{"formula": "OH adsorbate on β-phase Si3N4(0001) with 6.0 Cl and 6.0 NH per nm²", "case": "coverage 0.67 × 10¹⁴ cm⁻², molecular state", "xc": "r2SCAN+rVV10", "remark": "at best metastable, as a reacted form is lower in r2SCAN+rVV10", "shortest bond from adsorbate O to surface Cl [Å]": 2.46, "shortest hydrogen bond donated by surface N-H groups, H···O distance [Å]": 1.91, "maximum adsorption-induced O–H bond length change [Å]": -0.002}